{"formula": "Th3Cu4P4O2", "sg": "I4/mmm", "case": "(107)-oriented surface", "xc": "DFT (r2SCAN)", "surface energy [J/m²]": 0.95}
{"formula": "Mn2TaSe6", "sg": "C2/m", "xc": "r2SCAN+rVV10", "density [g/cm³]": 6.44, "energy above competing phases [meV/atom]": 25, "cohesive energy [eV/atom]": 4.25, "states at Fermi level [per eV per atom]": 0.35}
{"formula": "Ho2Ni3Ga5", "sg": "Cmc2_1", "case": "(132)-oriented surface", "xc": "BEEF-vdW, on RPBE's structures", "adsorption energy of H by BEEF-vdW [eV]": -0.35, "adsorption energy of CO by BEEF-vdW [eV]": -1.60, "adsorption energy of H less that of CO by BEEF-vdW [eV]": 1.25}
{"formula": "Sr3Ta2O8", "sg": "C2/c", "xc": "hybrid DFT (HSE06)", "theoretical band gap [eV]": 5.67}
{"formula": "CoNiAl2", "sg": "P4/mmm", "xc": "DFT (r2SCAN)", "root-mean-square Fermi velocity [10⁵ m/s]": 7.12, "plasma frequency along a [eV]": 6.37, "plasma frequency along b [eV]": 6.37, "plasma frequency along c [eV]": 5.56}
{"formula": "B2 LaTl", "case": "(110)-oriented surface", "xc": "r2SCAN+rVV10", "work function [eV]": 3.12}
{"formula": "Sc3RhC4", "sg": "C2/m", "xc": "DFT (r2SCAN)", "elongation of the equilibrium shape": 1.02, "flatness of the equilibrium shape": 1.26, "share of the equilibrium shape on its main form of face [%]": 43, "mean surface energy of the equilibrium shape [J/m²]": 1.641, "formation energy of a 5 nm particle [eV per atom]": -0.457, "sphericity of the equilibrium shape": 0.88}
{"formula": "Y2AgS", "sg": "Cmcm", "case": "(131)-oriented surface", "xc": "DFT (r2SCAN)", "work function [eV]": 3.17}
{"formula": "Ta5Mo3", "sg": "P4/mmm", "xc": "DFT (r2SCAN)", "net moment [μB per atom]": 0.00}
{"formula": "MAX-phase Ta2GaC", "case": "(0001)-oriented surface", "xc": "DFT (r2SCAN)", "adsorption energy of whole NH3 in r2SCAN [eV]": -1.03}
{"formula": "dehydroxylated pyrophyllite (Al2Si4O11)", "xc": "r2SCAN+rVV10", "density [g/cm³]": 2.62, "energy above competing phases [meV/atom]": 56, "cohesive energy [eV/atom]": 6.52}
{"formula": "Y12Si5S28", "sg": "P1", "xc": "hybrid DFT (HSE06)", "theoretical band gap with spin-orbit coupling [eV]": 2.65, "expt.": "Y6Si2.5S14 (alloy, hexagonal, P63): band gap = 2.4 eV"}
{"formula": "KGeP", "sg": "P6_3mc", "xc": "r2SCAN+rVV10", "remark": "no self-trapped carrier was found", "hole self-trapping energy [eV]": 0.00}
{"formula": "La3IrGe2", "sg": "Pnma", "case": "(201)-oriented surface", "xc": "DFT (PBEsol)", "surface energy [J/m²]": 0.95}
{"formula": "Al4GeS4", "sg": "Pa-3", "xc": "DFT (r2SCAN)", "bulk modulus [GPa]": 43}
{"formula": "Ag2MgGeTe4", "sg": "I-42m", "xc": "r2SCAN+rVV10", "density [g/cm³]": 5.43, "energy above competing phases [meV/atom]": 37, "cohesive energy [eV/atom]": 3.06}
{"formula": "Ag3BiSe4", "sg": "I-42m", "case": "(211) surface", "xc": "r2SCAN+rVV10", "surface energy [J/m²]": 0.35}
{"formula": "Pd4AuB", "sg": "C2/c", "xc": "DFT (r2SCAN)", "bulk modulus [GPa]": 171}
{"formula": "Pd6CuSb", "sg": "Fm-3m", "xc": "DFT (r2SCAN)", "density [g/cm³]": 11.24, "energy above competing phases [meV/atom]": 31, "cohesive energy [eV/atom]": 4.12, "states at Fermi level [per eV per atom]": 0.72}
{"formula": "NaGdTi2O6", "sg": "Pmn2_1", "xc": "r2SCAN+U", "bulk modulus [GPa]": 174}
{"formula": "CeNi5B2", "sg": "Immm", "xc": "DFT (r2SCAN)", "energy of formation [eV per atom]": -0.39}
{"formula": "Sc3AsS2", "sg": "Immm", "xc": "DFT (r2SCAN)", "shear modulus [GPa]": 63, "Young's modulus [GPa]": 155}
{"formula": "GaVO4", "sg": "I-4", "xc": "an optimally tuned hybrid (PBE-based, with a spin-orbit correction)", "theoretical excess of the least direct gap over the band gap, by the optimally tuned hybrid [eV]": 0.26}
{"formula": "B33 HfPt", "sg": "Cmcm", "case": "(131)-oriented surface", "xc": "r2SCAN+rVV10", "work function [eV]": 3.90}